We ran r²SCAN+rVV10 on the band of the antisymmetric deformation of CH3 bonded to C (mixed with the scissor of CH2 bonded to C and N; antisymmetric deformation of CH3 bonded to N; 10 modes per cell) at the reacting site after the step Hf(NEtMe)4 → Hf(NEtMe)3* + NEtMe* on bare α-quartz SiO2(0001), closed by siloxane bridges (in-plane cell area of 1.4 nm²) (remark: not checked against measurements; the product may have lower forms) and found that its infrared intensity I_⊥ (per cell, field perpendicular to the surface plane) is 18 km/mol. We ran DFT-PBEsol on the band of the bend of OH bonded to Si (mixed with the motion of the slab's own bonds; 9 modes per cell) on (111) face of silicon with one OH grafted onto each outermost silicon atom (in-plane cell area of 1.2 nm²) (remark: not checked against measurements; an idealized termination; rough, from few k-points) and found that its per-cell infrared absorption intensity summed over x and y in the surface plane is 790 km/mol.